[DFT (PBEsol)] Sc2InCu3O6 in C2/m, no. 12 (remark: doubtful): hole mass (harmonic mean over directions) = 2.549 m_e
[rev-vdW-DF2] alpha-SnSe in Pnma, sheet, 1 layer (remark: doubtful): mean electron mass = 0.12 electron masses
[DFT (PBE)] Pb3C2Ge in P3m1, no. 156: density of states within about 0.2 eV of the Fermi level = 0.210 states/eV per atom
[DFT (PBE)] Ba2ScCAs(11-20) slab in P-6m2, no. 187, slab thickness = 8.3 Å: work function = 2.65 eV
[DFT (PBEsol)] Bi2Sb4Se9, sheet: mean distance to the nearest neighbour = 2.822 Å, height between the outermost atoms = 6.891 Å, lattice constant a = 6.998 Å, lattice constant b = 12.12 Å, mean distance from Bi to its 6 nearest neighbours = 2.945 Å, mean distance from Sb to its 6 nearest neighbours = 2.880 Å
[DFT (PBE)] C11b niobium disilicide(100) slab, slab thickness = 8.2 Å: mean distance to the nearest neighbour = 2.593 Å, distance between the film's outermost nuclei = 6.367 Å, shortest distance between two atoms = 2.525 Å
[DFT (PBE)] L10 AuCu in P4/mmm, (110) surface, 4.0 Å film: surface energy = 1.09 J/m²
[DFT (r2SCAN)] HfMnGe in P-62m, (10-10) surface, 17.0 Å film: density of states within about 0.2 eV of the Fermi level = 0.482 states/eV per atom, spin polarisation near the Fermi level = 12.18 %, largest spin moment on one atom = 3.364 μB